DFT results

one chlorine atom introduced into the amorphous Ti37Al27C36 structure, in one cell, at the most stable site, with nearby atoms Ti 2.41, Al 2.43, Ti 2.56, Ti 2.67, Ti 3.06 Å away by r2SCAN meta-GGA (remark: a learned potential made the glass) -> lowest of the three local vibrational mode (LVM) frequencies of Cl in the frozen host 188 cm^-1, second-highest of the three vibrational frequencies of Cl in the frozen host 214 cm^-1, ω_max of the three Cl vibrational modes in the frozen-host approximation 275 cm^-1
Cl* on Ni/Si-terminated NiSi(010), axes b < a < c, 1.7 Cl atoms/nm², most stable site by rev-vdW-DF2 -> smallest of the three chlorine vibration frequencies in the rigid-lattice approximation 71 cm^-1, Cl vibrational frequency (second highest of three modes, frozen lattice) 88 cm^-1, Cl vib. freq. (fixed host, max. of 3 modes) 289 cm^-1
an extra Cl atom in amorphous Ti35Si22N43, in one cell, at the most stable site, with nearby atoms Ti 2.51, Ti 2.56, Ti 2.70, Ti 3.05, Ti 3.09 Å away by r2SCAN meta-GGA (remark: a most stable site has a host atom moved to another place, and a lower one may have been missed; a learned potential made the glass) -> lowest of the three local vibrational mode (LVM) frequencies of Cl in the frozen host 173 cm^-1, second-highest of the three vibrational frequencies of Cl in the frozen host 192 cm^-1, ω_max of the three Cl vibrational modes in the frozen-host approximation 247 cm^-1
interstitial Cl in the Rh(100) subsurface, 1.7 Cl atoms/nm², most stable site 2.15 to 4.3 Å deep by rev-vdW-DF2 (remark: a host atom moved far off its site) -> smallest of the three chlorine vibration frequencies in the rigid-lattice approximation 210 cm^-1, Cl vibrational frequency (second highest of three modes, frozen lattice) 212 cm^-1, Cl vib. freq. (fixed host, max. of 3 modes) 342 cm^-1